Calculations on Al5CoZr3 (P-3m1) with DFT (r2SCAN) yield a net moment of 0.0 μB/atom.
Calculations on VO(AsO4) (P4/n) with DFT (r2SCAN) yield a net moment of 0.0 μB/atom.